Computed values

1. cubic GaBa3O in Pm-3m, cubic: GGA-PBEsol volume per atom 30.5 Å3/atom
2. tetragonal TaScP2 in P4/mmm, tetragonal, constrained to the ScZrP2 lattice: rev-vdW-DF2 electronic density of states near the Fermi level (within about 0.2 eV) 0.565 states/eV per atom, average band velocity magnitude at EF 6.140 10⁵ m/s
3. rhombohedral Ga2HgSe2 in R-3m, rhombohedral: GGA-PBEsol (remark: doubtful: it relaxed to a cell whose proportions differ from the given one's by over 8%) frequency of the lowest Γ-point optical mode (negative values denote imaginary frequencies) 16.50 cm-1, direction-averaged optical dielectric constant 8.582, directionally averaged long-wavelength refractive index 2.929
4. tetragonal ZnBeS2 in P-4m2, tetragonal, -1.5% strain applied along the [001] axis: mBEEF calculated Eg^dir 3.953 eV
5. hexagonal Zn2Hf in P6/mmm, hexagonal: TM ΔEf -0.25 eV/atom
6. cubic GaAu2Zr in Fm-3m, cubic, constrained to the ZrCu2Ga lattice: GGA-PBEsol (remark: doubtful) average band velocity magnitude at EF 7.568 10⁵ m/s
7. rhombohedral Hg2Cd3S3Se2 in R3m, rhombohedral: HLE17 CBM effective mass 0.11 m_0
8. InGa2AlP4 in P-4m2, +0.5% biaxial strain in the (001) plane: HSE calculated band gap Eg 2.15 eV